- GaN(0001), with three F for every four top Ga atoms, reaction Ga* + F* + CH4(g) → Ga(CH3)* + HF(g) at a top Ga atom (originally bonded to 3 N and 3 F), 1.40 nm² cell: rev-vdW-DF2//r²SCAN+rVV10 (remark: not checked against measurements; the polar slab has an unscreened field) ligand uptake energy (negative = exothermic) 0.89 eV
- wurtzite GaN doped with 4.17% Nd on the cation sites, stress-free, one quasi-random Ga46Nd2N48 cell: DFT-HSE06 (remark: not checked against measurements) lattice constant a 3.216 Å, unit-cell parameter c 5.215 Å
- reaction Ti(N(CH3)2)2(NH3)* → Ti(HN(CH3)2)(N(CH3)2)(NH2)* on N/Ti-terminated TiN(100): RPBE//rev-vdW-DF2 (remark: this method puts whole depositions too far uphill) reaction energy at infinite separation of the adsorbed species -0.24 eV
- amorphous In2O3, O atom (bonded to 3 In at 2.08 to 2.38 Å), defect-free, quenched sample 4: HSE06 on r²SCAN geometries (remark: such values missed their lab check; a learned potential made the glass) ¹⁷O quadrupolar coupling constant C_Q 4.15 MHz
- alpha-Al2O3 [R-3c], defect pair of Ge incorporated on the Al sublattice and an interstitial H atom, charge -2, C3 symmetry, atom: the defect's H, with 1 Ge and 1 Al as neighbours: DFT-r2SCAN ωE (stiffest axis, all other atoms clamped) 2431 1/cm, ν̃_E (intermediate-stiffness axis, all other atoms fixed) 1187 1/cm, lowest principal Einstein frequency of the atom with the rest of the lattice held fixed 1182 1/cm
- gaseous BBr3(thf)⁺, doublet, cation of: tribromo(tetrahydrofuran)boron: ωB97X-D3(BJ) maximum Hirshfeld Nα − Nβ on one Br atom 0.51, Hirshfeld spin population on the tetrahydrofuran ligand 0.00
- intermetallic MgIn3 [Pm-3m], (110) top surface, current along [001], single crystal with fully diffuse surfaces: r²SCAN + a Boltzmann size-effect model (remark: not checked against measurements; its bulk resistivity comes from a calculation that missed its lab check) 295 K resistivity of a square nanowire, 5 nm × 5 nm cross-section 27.5 μΩ cm, 295 K resistivity of a square nanowire, 10 nm × 10 nm cross-section 17.6 μΩ cm, 295 K resistivity of a square nanowire, 20 nm × 20 nm cross-section 12.6 μΩ cm
- α-cristobalite SiO2(101) surface with 4.9 single silanol groups per nm², band of the antisymmetric Ru-C stretch of CH bonded to two C and Ru (one mode per cell) at the reacting site after the step O-H* + RuCp2 → O-Ru(C5H5)* + CpH, 1.6 nm² cell: r²SCAN+rVV10 (remark: such values missed their lab check in r2SCAN+rVV10; the product may have lower forms) harmonic frequency 477 1/cm, harmonic band position after H → D exchange 450 1/cm
- intermetallic PdTl2 [I4/mcm], r2SCAN structure: r²SCAN + Boltzmann transport with a constant mean free path (remark: this method missed its lab check; the mean Hall coefficient's sign depends on the scattering that is assumed; the bands' parts of the mean Hall coefficient nearly cancel, so unequal scattering could change even its sign) ordinary low-field Hall coefficient RH for B ∥ a at 295 K (negative for electrons) -1.20 ×10⁻¹⁰ m³/C, weak-field ordinary Hall constant at 295 K for a c-axis field (positive if hole-like) -1.64 ×10⁻¹⁰ m³/C, orientation-averaged normal Hall coefficient at 295 K (low field, negative for n-type conduction) -1.34 ×10⁻¹⁰ m³/C
- indium gallium oxide (amorphous, 1 In per 2 Ga), O atom (bonded to 1 In and 2 Ga; 3.09 Å from the defect) at an O vacancy (charge 0; the missing O was bonded to 2 In and 2 Ga; nearest metals Ga at 1.5 Å, In at 1.9 Å, In at 2.3 Å, Ga at 2.5 Å and Ga at 3.4 Å): LAK on r²SCAN geometries (remark: such values missed their lab check; a learned potential made the glass) ¹⁷O quadrupolar coupling constant C_Q 4.21 MHz
- amorphous InGaZnO4 of low density (5.53 g/cm³), O atom (bonded to 1 In, 1 Ga and 2 Zn; to 1 In, 1 Ga and 1 Zn without the defect; 3.92 Å from the defect) at an O vacancy (charge 0; the missing O was bonded to 3 In and 1 Ga; nearest metals In at 2.2 Å, Ga at 2.2 Å, In at 2.4 Å, In at 2.8 Å and In at 3.0 Å): DFT-r2SCAN (remark: not checked against measurements; a learned potential made the glass; with the core hole its sign may differ) O 1s binding energy shift without final-state effects, relative to the O average in the defect-free film -0.53 eV, O 1s binding energy shift in the initial-state approximation, relative to the same atom without the defect -0.40 eV
- bare W(110) slab, C atom (in CH3; bonded to 3 H, and to 3 W of the surface; one of 2 alike) of reacted InMe3 (split into CH3In (on W) and 2 × CH3 (on W)), coverage 0.88 per nm²: RPBE ΔSCF on r²SCAN+rVV10 geometries (remark: its lab check passed, but had no case like this; other products may be lower) C 1s core-electron binding energy (CEBE) from EF on a scale anchored to one measured line 284.50 eV
- ZrCl4 adsorbate on the unpassivated Ta-terminated θ-TaN(0001) surface, coverage 1.12 per nm², intact: r²SCAN+rVV10 (remark: partly dissociated, with a bond stretched by over 18%; the surface is metastable, as it has a lower form; at best metastable, as a reacted form is lower in r2SCAN+rVV10) adsorbate charge state from Bader charge analysis (net charge, electron gain negative) -1.44 e, change in work function on adsorption (ΔΦ) -0.53 eV
- indium gallium oxide (amorphous, 2 In per 1 Ga), Ga atom (bonded to 5 O; 3.30 Å from the defect) at an O vacancy (charge 0; the missing O was bonded to 2 In and 1 Ga; nearest metals In at 1.7 Å, In at 1.7 Å, Ga at 2.6 Å, Ga at 3.1 Å and Ga at 3.3 Å): DFT-r2SCAN (remark: such values missed their lab check; a learned potential made the glass; it may ionize in a larger cell) gallium-71 quadrupolar coupling C_Q -23.6 MHz, asymmetry parameter of the nuclear quadrupole interaction 0.81
- Ru self-diffusion along the coincidence interface of Ru(0001) with two sheets of graphene, matched at 13:16 surface cells, rotated by 13.9°, graphene strained by -1% and -1%: r²SCAN+rVV10 (remark: the same calculation in r2SCAN missed its lab check; an idealized interface; not relaxed in its magnetic state) Em^vac along [2-1-10] for Ru 1.97 eV, Em^vac along [01-10] for Ru 1.97 eV
- β-Si3N4(0001) with 6.0 NH2 and 6.0 NH per nm², Ru atom (in C5H5Ru; bonded to 5 C, and to 2 N of the surface) of the adsorbed product of the step N-H* + RuCp2 → N-Ru(C5H5)* + CpH, coverage 0.67 per nm²: HSE06 ΔSCF on r²SCAN+rVV10 geometries (remark: not checked against measurements; the product may have lower forms; less sure for a transition metal in a compound) core-level Ru 3d5/2 binding-energy shift (relative to Ru bonded to 10 C in gaseous RuCp2) -1.30 eV
- tetragonal (P42/nmc) ZrO2 with Er on 6.25% of the cation sites and compensating vacancies on 1.56% of the O sites, clamped to the polar phase's (111) plane at -2% biaxial strain, in its own lowest orientation, one quasi-random Zr30Er2O63 cell: r²SCAN+rVV10 ρ 6.324 g/cm^3, effective infrared-active mode frequency 244 1/cm
- loss of O⁻ from Ta(O)H on gas-phase electron attachment to leave neutral TaH: r²SCAN-D4//ωB97X-D3(BJ) (remark: not checked against measurements; includes a large, rough spin-orbit shift; a ground state's spin is unsure) thermochemical threshold at 0 K 6.80 eV
- YF3 bulk phase [Pnma], etch reaction YF3(s) + CH4(g) → YF2(CH3)(g) + HF(g): r²SCAN+rVV10 overall reaction energy per removed atom 7.55 eV
- Ni3Si (nickel silicide) [Pm-3m], interstitial Cl atom: LAK + defect scattering theory (remark: not checked against measurements; a host atom left its site as it relaxed; may not be converged with the cell's size) residual resistivity per atomic percent in the dilute limit 81.9 μΩ cm per at.%
- gas-phase dissociation As(NMe2)3 → As(NMe2)2 + NMe2: ωB97M-V//ωB97X-D3(BJ) (remark: not checked against measurements) dissociation energy at 0 K 2.44 eV
- gaseous MoCpH(CO)3⁺, doublet, cation of: tricarbonyl(cyclopentadienyl)hydridomolybdenum: ωB97X-D3(BJ) largest C–Mo–Cp(centroid) angle 117 °, smallest angle subtended at molybdenum by its carbon and hydrogen neighbours 71 °, widest angle at molybdenum between Mo–C and Mo–H bonds 136 °, ∠Cp–Mo–H 108 °
- gaseous Ni(CO)(PF3), name: carbonyl(trifluorophosphine)nickel: ωB97M-V//ωB97X-D3(BJ) Ni 3d component of the MO emptied upon vertical ionization 92 %, Ni 4s component of the MO emptied upon vertical ionization 6 %, rms radius of the orbital vacated by ionization without geometry relaxation 0.8 Å
- wurtzite Al0.67Sc0.33N doped with 8.33% B on the cation sites, (0001) film at +2% biaxial strain, one quasi-random Al28Sc16B4N48 cell: DFT-r2SCAN (remark: not checked against measurements) lattice constant a 3.312 Å, unit-cell parameter c 4.813 Å